First-principles data

NiIr3 (Cmmm) by r2SCAN => Vzz(Ni) 1.21 ×10²¹ V/m², Ni quadrupolar asymmetry parameter ηQ 0.67, magnitude of the Ni quadrupole coupling constant 4.72 MHz, frequency of the uppermost Ni NQR line 2.53 MHz
CuAs2 (P2_1/c) by r2SCAN => Vzz(Cu) 3.73 ×10²¹ V/m², Cu quadrupolar asymmetry parameter ηQ 0.44, magnitude of the Cu quadrupole coupling constant 19.8 MHz, frequency of the uppermost Cu NQR line 10.2 MHz
CoB (I4_1/amd) by r2SCAN => Vzz(Co) -0.58 ×10²¹ V/m², Co quadrupolar asymmetry parameter ηQ 0.92, magnitude of the Co quadrupole coupling constant 5.92 MHz, frequency of the uppermost Co NQR line 1.15 MHz, Vzz(B) -0.09 ×10²¹ V/m², B quadrupolar asymmetry parameter ηQ 0.60
Ag3MnBr6Cl2 (C2/m) by r2SCAN+U+rVV10 => Vzz(Mn) -1.00 ×10²¹ V/m², Mn quadrupolar asymmetry parameter ηQ 0.50, magnitude of the Mn quadrupole coupling constant 7.99 MHz, frequency of the uppermost Mn NQR line 2.30 MHz, Vzz(Cl) 19.6 ×10²¹ V/m², Cl quadrupolar asymmetry parameter ηQ 0.46
NiCoSe4 (C2/m) by r2SCAN+rVV10 => Vzz(Ni) 1.31 ×10²¹ V/m², Ni quadrupolar asymmetry parameter ηQ 0.25, magnitude of the Ni quadrupole coupling constant 5.12 MHz, frequency of the uppermost Ni NQR line 2.59 MHz, Vzz(Co) 2.40 ×10²¹ V/m², Co quadrupolar asymmetry parameter ηQ 0.35
Nb12GaSn3 (Pmmm) by r2SCAN => Vzz(Ga) -1.51 ×10²¹ V/m², Ga quadrupolar asymmetry parameter ηQ 0.27, magnitude of the Ga quadrupole coupling constant 6.25 MHz, frequency of the uppermost Ga NQR line 3.17 MHz
KYW2O8 (C2/c) by r2SCAN => Vzz(K) 0.77 ×10²¹ V/m², K quadrupolar asymmetry parameter ηQ 0.06, magnitude of the K quadrupole coupling constant 1.12 MHz, frequency of the uppermost K NQR line 0.559 MHz, Vzz(Y) 6.81 ×10²¹ V/m², Y quadrupolar asymmetry parameter ηQ 0.15
Ca4PbPo5 (I4/mmm) by r2SCAN+rVV10 => Vzz(Pb) 10.5 ×10²¹ V/m², Pb quadrupolar asymmetry parameter ηQ 0.00
Ca2CeMoO6 (P2_1/c) by r2SCAN+U => Vzz(Ca) -2.72 ×10²¹ V/m², Ca quadrupolar asymmetry parameter ηQ 0.63, magnitude of the Ca quadrupole coupling constant 2.68 MHz, frequency of the uppermost Ca NQR line 0.550 MHz, Vzz(Mo) -11.6 ×10²¹ V/m², Mo quadrupolar asymmetry parameter ηQ 0.21
Rh2CrSi (I4/mmm) by r2SCAN => Vzz(Si) -0.22 ×10²¹ V/m², Si quadrupolar asymmetry parameter ηQ 0.00
Rb2NaBiCl6 (P21/c) by r2SCAN+rVV10 => Vzz(Rb) -1.35 ×10²¹ V/m², Rb quadrupolar asymmetry parameter ηQ 0.88, magnitude of the Rb quadrupole coupling constant 4.36 MHz, frequency of the uppermost Rb NQR line 2.45 MHz, Vzz(Na) -0.119 ×10²¹ V/m², Na quadrupolar asymmetry parameter ηQ 0.91
Nb6AlSn (Pm-3) by r2SCAN => Vzz(Nb) 11.0 ×10²¹ V/m², Nb quadrupolar asymmetry parameter ηQ 0.44, magnitude of the Nb quadrupole coupling constant 85.3 MHz, frequency of the uppermost Nb NQR line 14.0 MHz, Vzz(Al) 0.00 ×10²¹ V/m², Vzz(Sn) 0.00 ×10²¹ V/m²
Cu3SnSe3S (Cm) by r2SCAN => Vzz(Sn) 1.17 ×10²¹ V/m², Sn quadrupolar asymmetry parameter ηQ 0.17, Vzz(S) 10.1 ×10²¹ V/m², S quadrupolar asymmetry parameter ηQ 0.06, magnitude of the S quadrupole coupling constant 16.9 MHz, frequency of the uppermost S NQR line 8.44 MHz
Nb5MnRu10B4 (P4/m) by r2SCAN => Vzz(Mn) -0.63 ×10²¹ V/m², Mn quadrupolar asymmetry parameter ηQ 0.00, magnitude of the Mn quadrupole coupling constant 5.06 MHz, frequency of the uppermost Mn NQR line 1.52 MHz, Vzz(B) 0.19 ×10²¹ V/m², B quadrupolar asymmetry parameter ηQ 0.77
ZrMoAl6 (P4/mmm) by r2SCAN => Vzz(Zr) -3.51 ×10²¹ V/m², Zr quadrupolar asymmetry parameter ηQ 0.00, magnitude of the Zr quadrupole coupling constant 15.0 MHz, frequency of the uppermost Zr NQR line 4.49 MHz, Vzz(Mo) -14.6 ×10²¹ V/m², Mo quadrupolar asymmetry parameter ηQ 0.00
La3AuSiS7 (P63) by r2SCAN => Vzz(La) -7.82 ×10²¹ V/m², La quadrupolar asymmetry parameter ηQ 0.92, magnitude of the La quadrupole coupling constant 39.0 MHz, frequency of the uppermost La NQR line 7.58 MHz, Vzz(Si) -0.95 ×10²¹ V/m², Si quadrupolar asymmetry parameter ηQ 0.00